DFT results

ordered Hf$_{0.5}$Zr$_{0.5}$S$_{2}$, 2D slab, under an in-plane biaxial strain of +1.5% by DFT (PBE) (remark: doubtful) => effective mass of electrons 0.55 m_e
monoclinic GeSn$_{5}$O$_{6}$ (Cm), keeping the CdSn$_{5}$O$_{6}$ lattice by DFT (PBE) => effective mass of electrons 0.54 m_e
cubic perovskite TlGeI$_{3}$ by WC (remark: doubtful: the gap is so narrow that the bands may be inverted) => effective mass of electrons 0.06 m_e
Ba2ScNbO6 (P4/mmm), +1% uniaxial strain along [110] by revTPSS => effective mass of electrons 0.42 m_e